Simulation summary

Compound  Symmetry  Case  Method  Remark  Result  lab value
In5Ga3Se8  P3m1  -  r2SCAN+D3(BJ)  -  heat of formation -0.6 eV per atom  -
Li$_{3}$AsO$_{4}$  P-43n, no. 218  (001)-plane biaxial strain: -3%  PBE0-1/3  -  theoretical band gap 7.7 eV  -
C$_{3}$H$_{9}$ISn  P2$_{1}$/m, no. 11  -  rVV10  -  heat of formation -0.2 eV per atom  -
BaCa$_{3}$Rh$_{6}$Cu$_{2}$  R3m, no. 160  -  HSE12s  -  volume 18 A^3/atom  -
hexagonal K3Bi  P63/mmc  at 4 GPa  DFT-PBEsol  -  lattice parameter along the a axis 5.720 Å; c lattice constant 10.03 Å; crystallographic density D$_{x}$ 3.813 g/cc; mean nearest-neighbour (NN) spacing 3.306 Å; shortest Bi–neighbor distance in the first coordination shell 3.302 Å; distance from Bi to its farthest first-shell neighbor 3.694 Å  K3Bi (Na3As type, P63/mmc) at ambient pressure: a = 6.19 Å; K3Bi (hexagonal, P63/mmc) at ambient pressure: density = 2.98 g/cm³ (calculated (X-ray) density)
Hf2TiIrO8  C2/m  -3% biaxial strain in the (001) plane  DFT-r2SCAN  -  volume 11 A^3/atom  -
Ta2TiSiC4  P3m1  -  PET-MAD-S 1.6 (machine-learned potential)  -  heat of formation -0.2 eV per atom  -
Ti$_{4}$PtNiAl$_{6}$  Imm2, no. 44  (001)-plane biaxial strain: -0.5%  DFT-r2SCAN  -  average DOS within approximately ±0.4 eV of the Fermi level 0.653 states/eV per atom; elastic strain energy 0.554 meV/atom; average of the two in-plane principal stresses (tension taken as positive) -1.233 GPa  -
Ti$_{4}$S$_{4}$Se$_{3}$Te  P3m1, no. 156  -  mBEEF  doubtful: it includes the strain energy of another functional's geometry  heat of formation -1.2 eV per atom  -
Ni$_{2}$Fe$_{2}$Co$_{2}$Pd  Pm, no. 6  Pm ordered phase, 42% dissimilar pairs  MACE-MPA-0 (machine-learned potential)  -  heat of formation 0.1 eV per atom  -
Ti9Hg3CN2  P-3m1  -  DFT-HSE06  -  theoretical band gap 0.0 eV  -
K2In  P6/mmm  -  DFT-PBEsol  -  heat of formation 0.1 eV per atom  -
Mn$_{2}$Co$_{4}$AlGe  R-3m, no. 166  -  DFT-r2SCAN  -  elastic stiffness constant C$_{13}$ 96.48 GPa; elastic stiffness constant C$_{33}$ 420.1 GPa; elastic stiffness constant C$_{44}$ 100.2 GPa; maximum local spin moment 3.073 μB; Poisson's ratio (Hill) 0.261; polycrystalline longitudinal sound velocity 6.647 km/s  -
Al4MnPd5  P4/mmm  -  MS-B86bl  not the ground state  spin polarisation in the vicinity of the Fermi level -5.96 %; maximum local spin moment 4.123 μB  -
MnIr$_{2}$  C2/m, no. 12  -  DFT-r2SCAN  not the ground state; doubtful  bulk modulus B 358 GPa  -
Ca2CrO4  I4/mmm  +1.5% shear strain between [110] and [001]  DFT-r2SCAN  -  mean nearest-neighbour (NN) spacing 2.002 Å; shortest Cr–neighbor distance in the first coordination shell 1.846 Å; distance from Cr to its farthest first-shell neighbor 1.969 Å  -